{"formula": "HoPtBi", "sg": "F-43m", "xc": "GGA-PBEsol", "highest spin magnetic moment among all atomic sites [μ_B]": 3.611}
{"formula": "β-AsLiO5V", "xc": "GGA-PBE", "highest spin magnetic moment among all atomic sites [μ_B]": 0.957}
{"formula": "Cs4Ge2MnO7", "sg": "P-1", "xc": "PBE+U", "highest spin magnetic moment among all atomic sites [μ_B]": 4.570}
{"formula": "Mn3O8V3", "sg": "R-3m", "xc": "r²SCAN", "highest spin magnetic moment among all atomic sites [μ_B]": 4.460}
{"formula": "In2MnO4", "sg": "Fd-3m", "case": "-1.5% (001) biaxial strain", "xc": "PBE+U", "highest spin magnetic moment among all atomic sites [μ_B]": 4.683}
{"formula": "SrCaVO4", "sg": "I4mm", "xc": "HSE", "highest spin magnetic moment among all atomic sites [μ_B]": 0.814}
{"formula": "CaNiO6Si2", "sg": "C2/c", "case": "+1% [001] uniaxial strain", "xc": "r²SCAN", "highest spin magnetic moment among all atomic sites [μ_B]": 1.714}
{"formula": "Al4CoO7", "sg": "C2/c", "xc": "PBE+U", "highest spin magnetic moment among all atomic sites [μ_B]": 2.750}
{"formula": "rutile NiF2", "sg": "P42/mnm", "xc": "PBEsol+U", "highest spin magnetic moment among all atomic sites [μ_B]": 1.829, "expt.": "ordered moment = 2 μB (rutile, for Ni)"}
{"formula": "Cu2GaSe4V", "sg": "I-4", "xc": "PBE+U", "highest spin magnetic moment among all atomic sites [μ_B]": 1.931}
{"formula": "MnRb2Se2", "sg": "Ibam", "case": "-1.2% (100) biaxial strain", "xc": "AM05", "highest spin magnetic moment among all atomic sites [μ_B]": 4.391}
{"formula": "Fe4O5", "sg": "Cmcm", "xc": "r²SCAN", "remark": "not the ground state", "highest spin magnetic moment among all atomic sites [μ_B]": 3.775}
{"formula": "EuCu10P4", "sg": "C2/m", "xc": "PBE+U", "highest spin magnetic moment among all atomic sites [μ_B]": 6.710}
{"formula": "Cr2LaO6Sc", "sg": "R3", "case": "under 5 GPa pressure", "xc": "GGA-PBE", "highest spin magnetic moment among all atomic sites [μ_B]": 2.216}
{"formula": "Ta6V4Au5", "sg": "P42/mnm", "xc": "GGA-PBE", "highest spin magnetic moment among all atomic sites [μ_B]": 0.720}
{"formula": "F6FeKNi", "sg": "C2/c", "xc": "r²SCAN", "highest spin magnetic moment among all atomic sites [μ_B]": 4.260}